Simulation summary

A surface Zn atom (bonded to H and 3 O; 0.1 Å above the adsorbate-free surface's top heavy atom) beside reacted Si2H6 (split into H4Si2 (on O and Zn) and 2 × H (on Zn)) on bare wurtzite ZnO(10-10) (coverage 0.75 per nm²) was studied in r2SCAN ΔSCF on r2SCAN+rVV10 geometries (remark: its lab check passed, but had no case like this; other products may be lower), where its Zn 2p3/2 chemical shift referenced to the substrate's own Zn 2p3/2 line equals 0.86 eV, its Zn 2p3/2 initial-state shift vs. the substrate line equals 0.97 eV and its relaxation contribution to the Zn 2p3/2 chemical shift with respect to the substrate peak equals -0.11 eV.